La6SbAs2Te3 [C2/m, #12] by r²SCAN → avg. distance from As to its 6 NNs 3.167 Å, avg. distance from Sb to its 6 NNs 3.274 Å
Y3Zr3Sb2As4 [P-1, #2] by r²SCAN → avg. distance from As to its 6 NNs 2.840 Å